First-principles data

We ran r2SCAN on TaMo4Si (P42/mmc) and found that its shear modulus is 97 GPa and its Young's modulus is 258 GPa.

We ran r2SCAN on Mn₂Fe₃NiSi₂ (P4₂/nnm) and found that its shear modulus is 111 GPa and its Young's modulus is 281 GPa.